Computed values

GGA-PBEsol run on RbLiTa₂O₆ (Fm3̄m, #225), lattice fixed to that of CsLiTa₂O₆ (remark: doubtful) finished: hole mass (harmonic mean over directions) = 1.568 m_e
GGA-PBE run on AlBN₂ (P3m1, #156), at 8 GPa finished: hole mass (harmonic mean over directions) = 0.870 m_e
r2SCAN+rVV10 run on Sc₂AlN₃ (Immm, #71), ε_biax = -1.5% in the (001) plane finished: hole mass (harmonic mean over directions) = 0.399 m_e, energy relative to the unstrained cell = 8.081 meV/atom, mean in-plane stress, positive in tension = -8.276 GPa
DFT-LDA run on Sr₂TiMnO₆ (Fm3̄m, #225) (remark: doubtful) finished: hole mass (harmonic mean over directions) = 2.667 m_e
PW91 run on Y₃NbO₇ (Cmmm, #65), at 5 GPa finished: hole mass (harmonic mean over directions) = 1.524 m_e
r2SCAN+rVV10 run on BaSr₂Sn₃O₉ (P4/mmm, #123) (remark: doubtful) finished: hole mass (harmonic mean over directions) = 1.110 m_e
LAK run on P2Se3 (P21/c) finished: hole mass (harmonic mean over directions) = 0.849 m_e
GGA-PBEsol run on Ga₅AlAs₆ (P3m1, #156), ε_biax = +1.2% in the (0001) plane finished: hole mass (harmonic mean over directions) = 0.070 m_e, energy relative to the unstrained cell = 3.023 meV/atom, mean in-plane stress, positive in tension = 1.855 GPa
revPBE run on thortveitite-type In₂Ge₂O₇, at 12 GPa (remark: doubtful) finished: hole mass (harmonic mean over directions) = 1.814 m_e
DFT-LDA run on K₄HgAs₂ (R3̄m, #166) finished: hole mass (harmonic mean over directions) = 1.908 m_e
GGA-PBE run on GeSi4C5 (P3m1) finished: hole mass (harmonic mean over directions) = 0.553 m_e
PBEsol+D3(BJ) run on P4S5 (P21/m), +5.4% shear strain between [100] and [010] (remark: doubtful) finished: hole mass (harmonic mean over directions) = 1.995 m_e
GGA-PBE run on Cd3ZnSe2Te2 (P3m1) (remark: doubtful: the gap is so narrow that the bands may be inverted) finished: hole mass (harmonic mean over directions) = 0.158 m_e
revTPSS run on HfZrGe₂O₈ (I4̄, #82) (remark: doubtful) finished: hole mass (harmonic mean over directions) = 1.394 m_e
mBJ run on BiAlO3 (R3m), -1.5% biaxial strain in the (0001) plane (remark: doubtful) finished: hole mass (harmonic mean over directions) = 1.528 m_e
PBE+D3(BJ) run on PbSnO₂ (P4mm, #99), [001] axis strained by +2%, remaining dimensions unchanged finished: hole mass (harmonic mean over directions) = 2.039 m_e, energy relative to the unstrained cell = 0.384 meV/atom, uniaxial stress, positive in tension = 0.610 GPa
GGA-PBEsol run on In₅AlP₅As (P3m1, #156), +2.4% uniaxial deformation along [11̄00] finished: hole mass (harmonic mean over directions) = 0.117 m_e, energy relative to the unstrained cell = 3.954 meV/atom, uniaxial stress, positive in tension = 2.136 GPa
PBE+D3 run on InGa₃Se₃S (P3m1, #156), at 2 GPa finished: hole mass (harmonic mean over directions) = 0.214 m_e
GGA-PBE run on MgHgW₂O₈ (P2, #3) (remark: doubtful) finished: hole mass (harmonic mean over directions) = 1.711 m_e
r²SCAN run on KScHf2O6 (Pmm2), on the lattice of KScTi2O6 (remark: doubtful) finished: hole mass (harmonic mean over directions) = 2.164 m_e
r²SCAN run on YInAl₂O₆ (P3̄m1, #164) finished: hole mass (harmonic mean over directions) = 1.668 m_e
PBE+D3(BJ) run on Cs₂RbInF₆ (Fm3̄m, #225) finished: hole mass (harmonic mean over directions) = 1.918 m_e
LAK run on Hf4Se7Te (Cm) finished: hole mass (harmonic mean over directions) = 0.262 m_e
PBE+D4 run on MgCdZn₂O₄ (Amm2, #38), [010] axis strained by +1.5%, remaining dimensions unchanged finished: hole mass (harmonic mean over directions) = 0.493 m_e, energy relative to the unstrained cell = 1.327 meV/atom, uniaxial stress, positive in tension = 2.044 GPa
optB88-vdW run on defect chalcopyrite HgAl₂Se₄, at 2 GPa finished: hole mass (harmonic mean over directions) = 0.337 m_e
GGA-PBEsol run on MgGeN₂ (P3m1, #156) (remark: doubtful: the gap is so narrow that the bands may be inverted) finished: hole mass (harmonic mean over directions) = 0.387 m_e
DFT-LDA run on Mg₃CdS₄ (P4̄3m, #215) finished: hole mass (harmonic mean over directions) = 0.560 m_e
r²SCAN run on Ta2O5 (Pmm2), +0.5% uniaxial strain along [001] finished: hole mass (harmonic mean over directions) = 1.819 m_e, energy relative to the unstrained cell = 0.292 meV/atom, uniaxial stress, positive in tension = 1.646 GPa
GFN1-xTB (tight binding) run on BN (Fmm2, #42), -2.4% uniaxial deformation along [100] (remark: doubtful) finished: hole mass (harmonic mean over directions) = 1.328 m_e
r²SCAN run on Zn3TeO6 (R3) finished: hole mass (harmonic mean over directions) = 1.907 m_e
GGA-PBE run on double perovskite Cs2AgInF6 (Fm-3m), -1.5% uniaxial strain along [001] (remark: doubtful) finished: hole mass (harmonic mean over directions) = 1.898 m_e
GGA-PBEsol run on BeZn₃S₃Se (P3m1, #156) finished: hole mass (harmonic mean over directions) = 0.432 m_e, shear modulus (Hill average) = 35.92 GPa, Young's modulus (Hill average) = 93.37 GPa, elastic constant C11 = 124.0 GPa, elastic constant C12 = 56.05 GPa